{"formula": "AuGe₂NiPd₂", "sg": "P6̄m2", "xc": "MACE-MPA-0 (machine-learned potential)", "remark": "without LO-TO splitting", "maximum zone-center phonon frequency (no LO-TO splitting) [cm-1]": 217}
{"formula": "AlGa₂P₃", "sg": "I4̄m2", "case": "-0.75% biaxial strain in the (001) plane", "xc": "DFT (PBEsol)", "ε⊥ (normal to the (001) plane) [%]": 0.704}